Computed values

oxygen vacancy (V_O) close to the interface between amorphous HfO2 and amorphous SiO2 (model 2), 1.2 Å into the amorphous SiO2 from interface 1, total charge 0, reaction: Si-Si + H2O → Si-OH + H-Si / r2SCAN + harmonic transition-state theory (remark: one path at one site in one model; only H's modes are counted; no tunnelling; not checked against measurements) / forward H/D kinetic isotope effect at 125 °C 4.2 / forward H/D kinetic isotope effect at 400 °C 2.5 / kH/kD for the reverse reaction at 125 °C 2.2 / kH/kD for the reverse reaction at 400 °C 1.7
a Si dangling bond (backed by three O) near the interface of SiO2 on Si(001) (model 3), 3.6 Å into the amorphous SiO2 from interface 2, total charge 0, reaction: Si-H + H2O → Si-OH + H2 / r2SCAN + harmonic transition-state theory (remark: one path at one site in one model; only H's modes are counted; no tunnelling; not checked against measurements) / forward H/D kinetic isotope effect at 125 °C 4.2 / forward H/D kinetic isotope effect at 400 °C 2.6 / kH/kD for the reverse reaction at 125 °C 1.5 / kH/kD for the reverse reaction at 400 °C 1.8
•Si≡N3 defect near the interface of Si3N4 on polar-face Al0.25Ga0.75N, 1.0 Å into the amorphous Si3N4 from interface 2, the N face, (000-1), of Al0.25Ga0.75N against Si3N4, total charge 0, reaction: Si-H + H2O → Si-OH + H2 / r2SCAN + harmonic transition-state theory (remark: one path at one site in one model; only H's modes are counted; no tunnelling; not checked against measurements) / forward H/D kinetic isotope effect at 125 °C 4.5 / forward H/D kinetic isotope effect at 400 °C 2.6 / kH/kD for the reverse reaction at 125 °C 2.3 / kH/kD for the reverse reaction at 400 °C 2.1
near-interface Ga dangling bond backed by three N, HfO2 on GaN(0001), 0.7 Å into the GaN from interface 1, the Ga face, (0001), of GaN against HfO2, total charge 0, reaction: Ga-H + H2O → Ga-OH + H2 / r2SCAN + harmonic transition-state theory (remark: one path at one site in one model; only H's modes are counted, with one too many at the saddle; no tunnelling; not checked against measurements) / forward H/D kinetic isotope effect at 125 °C 2.0 / forward H/D kinetic isotope effect at 400 °C 1.3 / kH/kD for the reverse reaction at 125 °C 1.2 / kH/kD for the reverse reaction at 400 °C 1.1
•Si≡C3 defect near the SiO2/4H-SiC(11-20) interface, 0.8 Å into the 4H-SiC from interface 1, total charge +1, reaction: Si-H + H on an anion → bare Si + H2 / r2SCAN + harmonic transition-state theory (remark: one path at one site in one model; the H2 is bound to the site; only H's modes are counted; no tunnelling; the same calculation in HSE06 missed its lab check) / forward H/D kinetic isotope effect at 125 °C 3.6 / forward H/D kinetic isotope effect at 400 °C 2.1